DFT results

Within r²SCAN, an O atom (bonded to 1 In and 3 Zn; 3.93 Å from the defect) at an O vacancy (charge +2; the missing O was bonded to 4 Zn; nearest metals Zn at 2.1 Å, Zn at 2.5 Å, Zn at 2.6 Å, Zn at 2.7 Å and Zn at 3.7 Å) in amorphous In-Zn-O with In:Zn = 1:5 (remark: such values missed their lab check; a learned potential made the glass; includes a lasting rearrangement of the glass) is found to have a C_Q (e²qQ/h) of ¹⁷O of 5.63 MHz and a quadrupole asymmetry parameter η of 0.28.
Within HSE06 on r2SCAN geometries, an O atom (bonded to 1 In, 1 Ga and 1 Zn; 2.35 Å from the defect) at interstitial H (charge +1; as a hydroxyl; nearest metals Zn at 2.4 Å, In at 2.6 Å, In at 2.9 Å, In at 3.1 Å and Ga at 3.2 Å) in amorphous InGaZnO4 of low density (5.24 g/cm³) (remark: such values missed their lab check; a learned potential made the glass) is found to have a C_Q (e²qQ/h) of ¹⁷O of 4.58 MHz.
An O atom (bonded to 3 Ga; 3.32 Å from the defect) at an O vacancy (charge +2; the missing O was bonded to 3 Ga; nearest metals Ga at 2.2 Å, Ga at 2.4 Å, Ga at 2.7 Å, Ga at 3.4 Å and Ga at 3.5 Å) in amorphous Ga2O3 was studied in LAK on r2SCAN geometries (remark: such values missed their lab check; a learned potential made the glass), where its C_Q (e²qQ/h) of ¹⁷O equals 3.12 MHz.
Within LAK on r2SCAN geometries, an O atom (bonded to 2 In and 2 Zn at 1.90 to 2.32 Å) in amorphous In-Ga-Zn oxide (In:Ga:Zn = 10:1:1) (defect-free, quenched sample 1) (remark: such values missed their lab check; a learned potential made the glass) is found to have a C_Q (e²qQ/h) of ¹⁷O of 1.84 MHz.
Within r²SCAN, an O atom (bonded to 2 In and 1 Ga; 3.50 Å from the defect) at an O vacancy (charge 0; the missing O was bonded to 3 In; nearest metals In at 1.7 Å, In at 1.9 Å, In at 2.6 Å, Ga at 3.4 Å and Ga at 3.5 Å) in amorphous In-Ga-O with In:Ga = 1:1 (remark: such values missed their lab check; a learned potential made the glass) is found to have a C_Q (e²qQ/h) of ¹⁷O of 4.36 MHz and a quadrupole asymmetry parameter η of 0.82.
An O atom (bonded to 2 In and 2 Ga at 1.83 to 2.54 Å) in amorphous In-Ga oxide (In:Ga = 1:5) (defect-free, quenched sample 1) was studied in r²SCAN (remark: such values missed their lab check; a learned potential made the glass), where its C_Q (e²qQ/h) of ¹⁷O equals -3.22 MHz and its quadrupole asymmetry parameter η equals 0.50.
An O atom (bonded to 3 In; 2.90 Å from the defect) at interstitial H (charge +1; as a hydroxyl; nearest metals In at 2.6 Å, In at 2.7 Å, In at 2.8 Å, Ga at 2.8 Å and In at 3.0 Å) in amorphous indium gallium zinc oxide with an atomic ratio of In:Ga:Zn = 3:1:1 was studied in r²SCAN (remark: such values missed their lab check; a learned potential made the glass), where its C_Q (e²qQ/h) of ¹⁷O equals 5.54 MHz and its quadrupole asymmetry parameter η equals 0.37.
Within r²SCAN, an O atom (bonded to 1 In and 3 Zn; 3.20 Å from the defect) at interstitial H (charge +1; as a hydroxyl; nearest metals Zn at 2.5 Å, In at 2.6 Å, Ga at 2.7 Å, In at 2.8 Å and Zn at 2.9 Å) in amorphous indium gallium zinc oxide with an atomic ratio of In:Ga:Zn = 1:1:4 (remark: such values missed their lab check; a learned potential made the glass) is found to have a C_Q (e²qQ/h) of ¹⁷O of 2.73 MHz and a quadrupole asymmetry parameter η of 0.59.
Within r²SCAN, an O atom (bonded to 2 In and 1 Zn; 2.56 Å from the defect) at an O vacancy (charge +2; the missing O was bonded to 3 In; nearest metals In at 2.1 Å, In at 2.2 Å, In at 2.6 Å, In at 2.7 Å and Zn at 3.6 Å) in amorphous indium gallium zinc oxide with an atomic ratio of In:Ga:Zn = 3:1:2 (remark: such values missed their lab check; a learned potential made the glass) is found to have a C_Q (e²qQ/h) of ¹⁷O of 5.06 MHz and a quadrupole asymmetry parameter η of 0.42.
An O atom (bonded to 2 In and 1 Zn at 1.95 to 2.14 Å) in amorphous indium gallium zinc oxide with an atomic ratio of In:Ga:Zn = 1:1:2 (defect-free, quenched sample 3) was studied in LAK on r2SCAN geometries (remark: such values missed their lab check; a learned potential made the glass), where its C_Q (e²qQ/h) of ¹⁷O equals 3.72 MHz.
An O atom (bonded to 2 In, 1 Ga and 1 Zn at 1.96 to 2.16 Å) in amorphous indium gallium zinc oxide with an atomic ratio of In:Ga:Zn = 2:1:1 (defect-free, quenched sample 2) was studied in LAK on r2SCAN geometries (remark: such values missed their lab check; a learned potential made the glass), where its C_Q (e²qQ/h) of ¹⁷O equals -2.36 MHz.
An O atom (bonded to 2 In and 1 Zn; 2.99 Å from the defect) at an O vacancy holding one H (charge -1; as H on metal; the missing O was bonded to 1 In, 1 Ga and 2 Zn; nearest metals In at 1.4 Å, In at 2.1 Å, In at 2.1 Å, Zn at 3.0 Å and Ga at 3.4 Å) in amorphous indium gallium zinc oxide with an atomic ratio of In:Ga:Zn = 4:2:3 was studied in r²SCAN (remark: such values missed their lab check; a learned potential made the glass; metals trap two of the electrons, and in HSE06 such forms are almost never as stable as charge +1), where its C_Q (e²qQ/h) of ¹⁷O equals 6.26 MHz and its quadrupole asymmetry parameter η equals 0.34.
An O atom (bonded to 3 In and 1 Zn; 3.63 Å from the defect) at an O vacancy holding one H (charge +1; as H on metal; the missing O was bonded to 1 In and 3 Zn; nearest metals Zn at 2.0 Å, Zn at 2.0 Å, In at 2.4 Å, Zn at 2.4 Å and Zn at 3.2 Å) in amorphous In-Zn-O with In:Zn = 1:3 was studied in HSE06 on r2SCAN geometries (remark: such values missed their lab check; a learned potential made the glass), where its C_Q (e²qQ/h) of ¹⁷O equals 3.25 MHz.
An O atom (bonded to 2 In and 2 Ga; 2.55 Å from the defect) at an O vacancy holding one H (charge -1; as H on metal; the missing O was bonded to 2 In and 1 Ga; nearest metals Ga at 1.5 Å, In at 2.0 Å, In at 2.4 Å, Ga at 3.0 Å and Ga at 3.4 Å) in amorphous In-Ga-O with In:Ga = 1:2 was studied in r²SCAN (remark: such values missed their lab check; a learned potential made the glass; metals trap two of the electrons, and in HSE06 such forms are almost never as stable as charge +1), where its C_Q (e²qQ/h) of ¹⁷O equals -2.38 MHz and its quadrupole asymmetry parameter η equals 0.52.
Within LAK on r2SCAN geometries, an O atom (bonded to 3 In and 1 Ga; 3.79 Å from the defect) at an O vacancy holding one H (charge +1; as H on metal; the missing O was bonded to 3 In; nearest metals In at 2.0 Å, In at 2.1 Å, In at 2.2 Å, In at 3.7 Å and In at 3.7 Å) in amorphous In-Ga-O with In:Ga = 3:1 (remark: such values missed their lab check; a learned potential made the glass) is found to have a C_Q (e²qQ/h) of ¹⁷O of 2.24 MHz.
Within r²SCAN, an O atom (bonded to 1 In, 1 Ga and 3 Zn; 3.83 Å from the defect) at interstitial H (charge -1; as a hydroxyl; nearest metals Zn at 2.6 Å, Ga at 2.6 Å, Ga at 2.7 Å, In at 3.3 Å and In at 3.3 Å) in amorphous indium gallium zinc oxide with an atomic ratio of In:Ga:Zn = 1:3:2 (remark: such values missed their lab check; a learned potential made the glass; metals trap two of the electrons, and in HSE06 such forms are almost never as stable as charge +1) is found to have a C_Q (e²qQ/h) of ¹⁷O of 1.95 MHz and a quadrupole asymmetry parameter η of 0.35.